With r2SCAN with HSE06 band edges, we obtain for $\mathrm{V_{Ca}}$ in Ca$_{5}$Ge$_{3}$O$_{11}$ (space group P-1) (2i Wyckoff site with reduced coordinates (0.0, 0.03, 0.24)) an unpaired-spin count for q = +3 of 1, an unpaired-spin count for q = +2 of 2, an unpaired-spin count for q = -1 of 1 and an unpaired-spin count for q = -2 of 0.00.

Calculations on $\mathrm{Ca_{i}}$ in orthorhombic antiperovskite Ca$_{3}$AsN with r2SCAN with HSE06 band edges (remark: further charges may be stable) yield a (+2/+1) level relative to the valence band maximum of 1.67 eV, a (+2/+1) level's depth below the conduction band minimum of 0.04 eV, a (+1/0) level relative to the valence band maximum of 1.69 eV and a (+1/0) level's depth below the conduction band minimum of 0.01 eV.

Calculations on Si on Mg's site in akimotoite (MgSiO3) (space group R-3) (in the growth that favours it most) with r2SCAN with HSE06 band edges yield a defect formation energy with E$_{F}$ halfway between the VBM and CBM of 2.03 eV.

With r2SCAN+rVV10, we obtain for the (100) facet of Tl$_{2}$Sn$_{2}$S$_{3}$ (space group C2/c) (terminated by half a layer of S, with TlSn beneath) a S surface-atom displacement along the outward normal, referenced to the slab center of -0.24 Å.

Calculations on a dilute P solute in Ti2Ge3Si (space group C2221) with r2SCAN (remark: it replaces Si; with a chemical potential of -0.27 eV for the replaced atom) yield a heat of solution with respect to the pure elemental solute of -0.71 eV.

Calculations on the (110) facet of PbBiVO$_{5}$ (space group C2/m) (Bi-terminated, with O beneath) with r2SCAN yield a Bi surface-atom displacement along the outward normal, referenced to the slab center of -0.53 Å.

With HSE06, we obtain for $\mathrm{Sm_{Cd}}$ in CdGa$_{4}$As$_{4}$Se (space group R3m) (remark: 4f levels left out) a (+1/0) level relative to the valence band maximum of 1.11 eV and a (+1/0) level's depth below the conduction band minimum of 0.00 eV.

Calculations on the (001) facet of CoGa$_{2}$Se$_{4}$ (space group I-4) (terminated by half a layer of Ga, with 2 Se beneath) with r2SCAN yield a m$_{loc}$ of the uppermost Co sites of 2.21 μB.

With r2SCAN, we obtain for the (111) facet of double perovskite LiBa$_{2}$OsO$_{6}$ (terminated by half a layer of Li, with BaO$_{3}$ beneath) a γ$_{surf}$ of 0.64 J m-2.

With HSE06, we obtain for the $\mathrm{O_{i}}$–$\mathrm{Mg_{Si}}$ complex in β-trisilicon tetranitride (space group P6$_{3}$/m) (remark: Mg_Si–O_i can rearrange into a lower defect) a pairing energy (energy cost of separating the pair) for ($\mathrm{Mg_{Si}}$-$\mathrm{O_{i}}$)′ formed from $\mathrm{Mg_{Si}}$′ + $\mathrm{O_{i}}^{×}$ of 1.06 eV and a pairing energy (energy cost of separating the pair) for ($\mathrm{Mg_{Si}}$-$\mathrm{O_{i}}$)′′ formed from $\mathrm{Mg_{Si}}$′′ + $\mathrm{O_{i}}^{×}$ of 0.69 eV.

Calculations on $\mathrm{Al_{Ge}}$ in TiGe$_{2}$O$_{6}$ (space group C2/c) with r2SCAN with HSE06 band edges yield an unpaired-spin count for q = +2 of 1, an unpaired-spin count for q = +1 of 0.00, an unpaired-spin count for q = 0 of 1 and an unpaired-spin count for q = -1 of 0.00.

Calculations on $\mathrm{F_{O}}$ in iodyl disulfate (S$_{2}$I$_{2}$O$_{11}$) (space group P2$_{1}$/c) (4e (0.08, 0.67, 0.68), μ$_{i}$ from equilibrium with the host's decomposition phases) with r2SCAN+rVV10 with HSE06 band edges yield a defect formation energy with E$_{F}$ halfway between the VBM and CBM of 0.34 eV.

Calculations on the (001) facet of dirhodium trioxide(II) (terminated by half a layer of O, with O and Rh beneath) with r2SCAN yield an O surface-atom displacement along the outward normal, referenced to the slab center of -0.16 Å.

With r2SCAN with HSE06 band edges, we obtain for $\mathrm{N_{O}}$ in Sm$_{2}$CoScO$_{6}$ (space group P2$_{1}$/c) (Wyckoff position 4e (0.14, 0.21, 0.45), at the chemical potential limit most favorable to the defect) a defect formation energy with E$_{F}$ halfway between the VBM and CBM of 3.53 eV.

Calculations on Ge on Al's site next to a vacancy of N in wurtzite AlN (space group P63mc) with HSE06 yield a metastable (0/-1) level relative to the valence band maximum of 4.73 eV, a metastable (0/-1) level's depth below the conduction band minimum of 0.87 eV, a metastable (-1/-2) level relative to the valence band maximum of 4.72 eV and a metastable (-1/-2) level's depth below the conduction band minimum of 0.88 eV.

With r2SCAN, we obtain for the (100) facet of C15 ZrZn$_{2}$ (terminated by half a layer of Zn, with Zr beneath) a Zn surface-atom displacement along the outward normal, referenced to the slab center of -0.14 Å.

With r2SCAN with HSE06 band edges, we obtain for Rh vacancy in RhSbAs (space group P21/c) (remark: further charges may be stable) a (0/-1) level relative to the valence band maximum of 0.43 eV and a (0/-1) level's depth below the conduction band minimum of 0.16 eV.

Calculations on the (001) facet of Ba$_{2}$Bi$_{2}$O$_{2}$Se$_{3}$ (space group C2/m) (terminated by half a layer of Se, with Bi, Se and O beneath) with r2SCAN+rVV10 yield a γ$_{surf}$ of 0.55 J m-2.

Calculations on the (011) facet of BaAu$_{2}$SnS$_{4}$ (space group C222$_{1}$) (AuS$_{2}$-terminated, with 2 S beneath, from the bulk band edges) with r2SCAN+rVV10 yield an IP of 5.47 eV.

With r2SCAN, we obtain for a neutral Mg vacancy in orthorhombic MgGeN2 (space group Pna21) (Mg-rich) an unrelaxed defect formation energy of 7.46 eV and a total magnetic moment change ΔM of 2 μB.

Calculations on $\mathrm{Mg_{Y}}$ in RbYO$_{2}$ (space group R-3m) with r2SCAN with HSE06 band edges yield an unpaired-spin count for q = +1 of 0.00, an unpaired-spin count for q = 0 of 1 and an unpaired-spin count for q = -1 of 0.00.

With r2SCAN+rVV10 with HSE06 band edges, we obtain for $\mathrm{H_{i}}$ in CsKZrS$_{3}$ (space group C2/c) (under the most favorable growth conditions for the defect) (remark: further charges may be stable) an energy of formation for net charge +1 with the electron chemical potential at the VBM of -0.48 eV and an energy of formation for net charge -1 with the electron chemical potential at the VBM of 3.40 eV.

Calculations on the (001) surface of orthorhombic SiP2 (space group Pnma) (ending in P over 2 P) with r2SCAN+rVV10 yield a γ$_{surf}$ of 0.17 J m-2.

Calculations on the (101) face of cerium ruthenium phosphide CeRu2P2 (space group I4/mmm, #139) (terminated by P over Ru) with r2SCAN yield a P surface-atom displacement along the outward normal, referenced to the slab center of 0.04 Å.

With r2SCAN+rVV10, we obtain for the (110) surface of NaEu(C2O4)(SO3)·3H2O (space group P-1) (ending in O (out of OH2) over H, OS, O, 2 H (out of OH2) and H, from the bulk band edges) an EA of 5.97 eV.

Calculations on the (10-11) facet of Y$_{2}$Ir$_{3}$Al (space group R-3m) (terminated by half a layer of Ir, with Y beneath) with r2SCAN yield a mean of the two principal surface stresses (tension positive) of 2.7 N/m.

With r2SCAN, we obtain for Li7TaO6 (space group R3) a heat of formation of -2.38 eV per atom.

With DD-RSH-CAM, we obtain for $\mathrm{Br_{Se}}$ in orthorhombic silicon(IV) selenide (space group Ibam) a zero-phonon line energy E$_{ZPL}$ for capture of a hole by the defect with charge 0 of 2.00 eV, a d$_{FC}$ (hole capture, initial charge state 0) of 1.12 eV, a ⟨ħω⟩ (h⁺ capture, initial q = 0) of 21 meV, a lower bound on the Huang–Rhys factor S for hole capture in charge state 0 of 54.3, a ΔE$_{b}$ (classical, nonradiative hole capture, q = 0) of 0.17 eV and a luminescence band maximum for radiative capture of a hole by the defect with charge 0 of 0.87 eV.

Calculations on $\mathrm{F_{Se}}$ in Ag$_{2}$BiSbSe$_{4}$ (space group Imma) (Wyckoff 8i, x = 0.24, y = 0.25, z = 0.0, growth conditions giving the defect its lowest formation energy) with r2SCAN with HSE06 band edges (remark: further charges may be stable) yield a defect formation energy with E$_{F}$ halfway between the VBM and CBM of 0.87 eV.

Calculations on the (11-1) surface of BeAs2 (space group C2/c) (ending in Be3As3 over 4 As) with r2SCAN yield a γ$_{surf}$ of 0.71 J m-2.

Calculations on $\mathrm{N_{O}}$ in scheelite hafnium germanate with r2SCAN with HSE06 band edges (remark: further charges may be stable) yield a luminescence band width at 300 K for capture of an electron by the defect with charge 0 of 0.69 eV.

Calculations on the (110) facet of Sc$_{2}$MnRh$_{5}$B$_{2}$ (space group P4/mbm) (terminated by half a layer of Mn, with ScRh$_{2}$ beneath) with r2SCAN yield a Mn surface-atom displacement along the outward normal, referenced to the slab center of -0.01 Å.